First-principles data

When YbAcON (Pca2_1) is calculated with DFT-r2SCAN, the n(Yb 5d) per atom summed over filled states is 1.0, the occupied Yb 5d band centre relative to the VBM is -4.37 eV, the n(Yb 4f) per atom summed over filled states is 13.7, the occupied Yb 4f band centre relative to the VBM is -0.15 eV, the n(Ac 6d) per atom summed over filled states is 1.3 and the occupied Ac 6d band centre relative to the VBM is -3.25 eV.
When intermetallic La2NiIrZn4 (Amm2) is calculated with DFT-r2SCAN, the n(La 5d) per atom summed over filled states is 2.7, the centre of gravity of the occupied La 5d states with respect to the Fermi energy is -2.53 eV, the n(La 4f) per atom summed over filled states is 0.2, the centre of gravity of the occupied La 4f states with respect to the Fermi energy is -1.60 eV, the n(Ni 3d) per atom summed over filled states is 9.0 and the centre of gravity of the occupied Ni 3d states with respect to the Fermi energy is -1.79 eV.
When C11H8Cl2N2OS (P-1) is calculated with r2SCAN+rVV10, the n(N 2p) per atom summed over filled states is 3.6, the occupied N 2p band centre relative to the VBM is -5.04 eV, the n(S 3p) per atom summed over filled states is 3.7, the occupied S 3p band centre relative to the VBM is -3.40 eV, the n(Cl 3p) per atom summed over filled states is 5.1 and the occupied Cl 3p band centre relative to the VBM is -3.23 eV.
When the lanthanum molybdenum oxide La6MoO12 (R-3) is calculated with DFT-r2SCAN, the n(O 2p) per atom summed over filled states is 4.8 and the occupied O 2p band centre relative to the VBM is -1.43 eV.
When the thallium silver thorium chloride TlAgThCl6 (P-31c) is calculated with r2SCAN+rVV10, the n(Th 5f) per atom summed over filled states is 0.6, the occupied Th 5f band centre relative to the VBM is -2.15 eV, the n(Cl 3p) per atom summed over filled states is 5.4 and the occupied Cl 3p band centre relative to the VBM is -2.58 eV.
When In3Ga8Sn (P3m1) is calculated with DFT-r2SCAN, the n(Ga 4p) per atom summed over filled states is 1.8, the centre of gravity of the occupied Ga 4p states with respect to the Fermi energy is -4.29 eV, the n(Sn 5s) per atom summed over filled states is 1.6, the centre of gravity of the occupied Sn 5s states with respect to the Fermi energy is -6.06 eV, the n(Sn 5p) per atom summed over filled states is 2.0 and the centre of gravity of the occupied Sn 5p states with respect to the Fermi energy is -3.26 eV.
We ran DFT-r2SCAN on the cobalt indium arsenide Co6InAs4 (P-6m2) and found that its n(Co 3d) per atom summed over filled states is 8.0, its centre of gravity of the occupied Co 3d states with respect to the Fermi energy is -1.97 eV, its n(In 5s) per atom summed over filled states is 1.2, its centre of gravity of the occupied In 5s states with respect to the Fermi energy is -5.72 eV, its n(In 5p) per atom summed over filled states is 1.9 and its n(As 4s) per atom summed over filled states is 1.6.
When intermetallic LaPdAuAl2 (P4/nmm) is calculated with DFT-r2SCAN, the n(La 5d) per atom summed over filled states is 2.1, the centre of gravity of the occupied La 5d states with respect to the Fermi energy is -2.22 eV, the n(La 4f) per atom summed over filled states is 0.1, the centre of gravity of the occupied La 4f states with respect to the Fermi energy is -1.81 eV, the n(Pd 4d) per atom summed over filled states is 9.3 and the centre of gravity of the occupied Pd 4d states with respect to the Fermi energy is -3.61 eV.
We ran DFT-r2SCAN on intermetallic LaNi2Rh (R-3m) and found that its n(La 5d) per atom summed over filled states is 2.4, its centre of gravity of the occupied La 5d states with respect to the Fermi energy is -2.81 eV, its n(La 4f) per atom summed over filled states is 0.3, its centre of gravity of the occupied La 4f states with respect to the Fermi energy is -1.87 eV, its n(Ni 3d) per atom summed over filled states is 8.8 and its centre of gravity of the occupied Ni 3d states with respect to the Fermi energy is -1.83 eV.
When intermetallic Sc3Cu2In (P4/mmm) is calculated with DFT-r2SCAN, the n(In 5p) per atom summed over filled states is 2.6 and the centre of gravity of the occupied In 5p states with respect to the Fermi energy is -2.60 eV.
We ran DFT-r2SCAN on BaAu4Zn2 (I4/mmm) and found that its n(Ba 5p) per atom summed over filled states is 6.0, its centre of gravity of the occupied Ba 5p states with respect to the Fermi energy is -13.36 eV, its n(Au 5d) per atom summed over filled states is 9.8, its centre of gravity of the occupied Au 5d states with respect to the Fermi energy is -4.55 eV, its n(Zn 3d) per atom summed over filled states is 10 and its centre of gravity of the occupied Zn 3d states with respect to the Fermi energy is -7.51 eV.
We ran r2SCAN+rVV10 on C4H16In2N2Sb2Se7 (C2/c) and found that its n(In 5p) per atom summed over filled states is 1.4, its occupied In 5p band centre relative to the VBM is -3.77 eV, its n(Sb 5s) per atom summed over filled states is 1.8, its occupied Sb 5s band centre relative to the VBM is -7.99 eV, its n(Sb 5p) per atom summed over filled states is 2.4 and its occupied Sb 5p band centre relative to the VBM is -2.75 eV.
We ran DFT-r2SCAN on CaZnSi3O8 (P-1) and found that its n(Zn 3d) per atom summed over filled states is 9.9, its occupied Zn 3d band centre relative to the VBM is -3.70 eV, its n(Si 3p) per atom summed over filled states is 0.9, its occupied Si 3p band centre relative to the VBM is -4.72 eV, its n(O 2p) per atom summed over filled states is 5.2 and its occupied O 2p band centre relative to the VBM is -2.85 eV.
We ran r2SCAN+rVV10 on RbCu2ICl2 (P21/m) and found that its n(Cl 3p) per atom summed over filled states is 5.7 and its occupied Cl 3p band centre relative to the VBM is -3.43 eV.
When Sr2Sb2Te (I4/mmm) is calculated with r2SCAN+rVV10, the n(Te 5p) per atom summed over filled states is 5.4 and the centre of gravity of the occupied Te 5p states with respect to the Fermi energy is -2.71 eV.
When the thallium lead cerium telluride Tl3Pb2CeTe6 (C2/m) is calculated with r2SCAN+rVV10, the n(Tl 6s) per atom summed over filled states is 1.8, the centre of gravity of the occupied Tl 6s states with respect to the Fermi energy is -4.59 eV, the n(Tl 6p) per atom summed over filled states is 1.2, the n(Pb 6s) per atom summed over filled states is 1.9, the centre of gravity of the occupied Pb 6s states with respect to the Fermi energy is -7.27 eV and the n(Pb 6p) per atom summed over filled states is 1.8.
When the scandium vanadium phosphide ScVP (P4/nmm) is calculated with DFT-r2SCAN, the n(Sc 3d) per atom summed over filled states is 2.1, the centre of gravity of the occupied Sc 3d states with respect to the Fermi energy is -1.92 eV, the n(V 3d) per atom summed over filled states is 4.1, the centre of gravity of the occupied V 3d states with respect to the Fermi energy is -1.95 eV, the n(P 3p) per atom summed over filled states is 3.9 and the centre of gravity of the occupied P 3p states with respect to the Fermi energy is -4.25 eV.
When NbGaAl2 (I-4m2) is calculated with DFT-r2SCAN, the n(Al 3p) per atom summed over filled states is 1.9 and the centre of gravity of the occupied Al 3p states with respect to the Fermi energy is -4.27 eV.
We ran r2SCAN+rVV10 on the thallium actinium plutonium selenide Tl3AcPu2Se6 (C2/m) and found that its n(Pu 6d) per atom summed over filled states is 2.0, its n(Pu 5f) per atom summed over filled states is 5.3, its occupied Pu 5f band centre relative to the VBM is -0.63 eV, its n(Se 4p) per atom summed over filled states is 4.5 and its occupied Se 4p band centre relative to the VBM is -2.36 eV.
We ran DFT-r2SCAN on Rh4AuAl5 (P4/mmm) and found that its n(Rh 4d) per atom summed over filled states is 8.5, its centre of gravity of the occupied Rh 4d states with respect to the Fermi energy is -3.50 eV, its n(Au 5d) per atom summed over filled states is 9.6, its centre of gravity of the occupied Au 5d states with respect to the Fermi energy is -5.98 eV, its n(Al 3p) per atom summed over filled states is 2.1 and its centre of gravity of the occupied Al 3p states with respect to the Fermi energy is -4.87 eV.
When Er2B2O5Cl2 (Pbam) is calculated with DFT-r2SCAN, the n(Er 5d) per atom summed over filled states is 1.2, the occupied Er 5d band centre relative to the VBM is -2.49 eV, the n(B 2p) per atom summed over filled states is 1.0, the occupied B 2p band centre relative to the VBM is -4.26 eV, the n(O 2p) per atom summed over filled states is 4.9 and the occupied O 2p band centre relative to the VBM is -2.69 eV.
We ran DFT-r2SCAN on the ytterbium rhodium antimonide Yb4Rh7Sb6 (Im-3m) and found that its n(Yb 5d) per atom summed over filled states is 2.1, its n(Yb 4f) per atom summed over filled states is 13.7, its centre of gravity of the occupied Yb 4f states with respect to the Fermi energy is -0.52 eV, its n(Rh 4d) per atom summed over filled states is 8.4, its centre of gravity of the occupied Rh 4d states with respect to the Fermi energy is -2.61 eV and its n(Sb 5s) per atom summed over filled states is 1.4.
When KTiHF6 (P1) is calculated with DFT-r2SCAN, the n(K 3p) per atom summed over filled states is 6.0, the occupied K 3p band centre relative to the VBM is -8.79 eV, the n(Ti 3d) per atom summed over filled states is 1.8, the occupied Ti 3d band centre relative to the VBM is -2.43 eV, the n(H 1s) per atom summed over filled states is 0.3 and the occupied H 1s band centre relative to the VBM is -5.75 eV.
When Pt2SbTe (R3m) is calculated with r2SCAN+rVV10, the n(Pt 5d) per atom summed over filled states is 9.0, the centre of gravity of the occupied Pt 5d states with respect to the Fermi energy is -3.40 eV, the n(Sb 5s) per atom summed over filled states is 1.8, the centre of gravity of the occupied Sb 5s states with respect to the Fermi energy is -9.19 eV, the n(Sb 5p) per atom summed over filled states is 3.1 and the centre of gravity of the occupied Sb 5p states with respect to the Fermi energy is -3.32 eV.